Compound & Space group & Method & Result \\
\hline
ordered K$_{1.5}$Li$_{0.5}$NpSe$_3$ & C2/m, no. 12 & r²SCAN+rVV10 & magnitude of the Np spin magnetic moment with spin-orbit coupling 2.88 μB \\
BiGaCrO5 & C2/c & r²SCAN+U & magnitude of the Cr spin magnetic moment with spin-orbit coupling 1.89 μB; total spin magnetic moment with spin-orbit coupling 1.99 μB per formula unit \\
HfCo$_3$B & Pm$\bar{3}$m, no. 221 & DFT (r2SCAN) & magnitude of the Co spin magnetic moment with spin-orbit coupling 0.69 μB \\
CuSb$_2$Xe$_2$F$_{16}$ & P2$_1$/c, no. 14 & r²SCAN+rVV10 & magnitude of the Cu spin magnetic moment with spin-orbit coupling 0.77 μB; total spin magnetic moment with spin-orbit coupling 1.00 μB per formula unit \\
Ac$_2$MnScO$_6$ & P4/mmm, no. 123 & r²SCAN+U & magnitude of the Mn spin magnetic moment with spin-orbit coupling 3.39 μB; total spin magnetic moment with spin-orbit coupling 4.00 μB per formula unit \\
K$_4$Ce$_3$PuSe$_8$ & R$\bar{3}$m, no. 166 & r²SCAN+rVV10 & magnitude of the Ce spin magnetic moment with spin-orbit coupling 1.00 μB; magnitude of the Pu spin magnetic moment with spin-orbit coupling 4.66 μB \\
K3USb2Se6 & C2/m & r²SCAN+rVV10 & magnitude of the U spin magnetic moment with spin-orbit coupling 2.53 μB \\
NaYb(CO$_3$)F$_2$ & Pnma, no. 62 & DFT (r2SCAN) & magnitude of the Yb spin magnetic moment with spin-orbit coupling 0.86 μB; total spin magnetic moment with spin-orbit coupling 0.91 μB per formula unit \\